| Formula | Space group | Case | Theory | Remark | Surface energy [J/m2] | experiment |
|---|---|---|---|---|---|---|
| Ga4C3 | R-3m | (11-20) surface, 8.4 Å film | DFT-PBEsol | - | 1.51 | - |
| layered lithium niobite | - | (11-20) face, 4.3 Å thick film | DFT-PBE | doubtful: it includes the strain energy of another functional's geometry | 2.28 | - |
| AlBAs2 | R3m, No. 160 | (11-20) face, 5.5 Å thick film | DFT (LDA) | - | 0.73 | - |
| SnPdAuAg | Pmn21, No. 31 | (100) face, 4.7 Å thick film | AM05 | doubtful: it includes the strain energy of another functional's geometry | 0.97 | - |
| LaSH | P4/nmm | (100) surface, 16.3 Å film | DFT-PBE | - | 0.91 | - |
| FeB-type HfSi | Pnma | (100) surface, 6.8 Å film | DFT-r2SCAN | - | 2.57 | - |
| MoWTa2N4 | Cm, No. 8 | (010) face, 7.6 Å thick film | DFT-r2SCAN | doubtful: it includes the strain energy of another functional's geometry | 1.18 | - |
| hcp scandium | P63/mmc, No. 194 | (10-10) face, 11.5 Å thick film | DFT-PBEsol | doubtful: it includes the strain energy of another functional's geometry | 1.29 | - |
| thortveitite-type magnesium diarsenate | C2/m, No. 12 | (110) face, 15.5 Å thick film | MACE-MPA-0 (machine-learned potential) | doubtful: the cells may differ in a second way, such as a distortion that only some of them made, so their differences needn't come from the stated change | 0.47 | - |
| Sn2CuPt | Pnnm, No. 58 | (010) face, 3.5 Å thick film | DFT (LDA) | doubtful: it includes the strain energy of another functional's geometry | 1.03 | - |
| CsCl-type CsI | Pm-3m | (110) surface, 16.5 Å film | rSCAN | doubtful: it includes the strain energy of another functional's geometry | 0.13 | - |
| Zr3N2 | R-3c, No. 167 | (0001) face, 10.5 Å thick film | PET-MAD-S 1.6 (machine-learned potential) | - | 2.57 | - |
| Sn3PbO8 | Cmmm, No. 65 | (100) face, 10.2 Å thick film | DFT-PBEsol | - | 1.12 | - |
| Ti3Nb2N5 | I4/mmm | (110) surface, 6.4 Å film | PET-OMAD-S (machine-learned potential) | - | 1.19 | - |
| LiBaTeF | P4/nmm, No. 129 | (100) face, 6.7 Å thick film | rSCAN | doubtful: it includes the strain energy of another functional's geometry | 0.64 | - |
| rock-salt niobium(IV) carbide | - | (001) face, 11.1 Å thick film | WC | doubtful: it includes the strain energy of another functional's geometry | 1.69 | NbC (Fm-3m): mean surface energy = 2.35 J/m² |